With GGA-PBEsol, we obtain for the (112̄0) surface of IrRu in P6̄m2 (6.8 Å thick film) a work function Φ of 4.7 eV.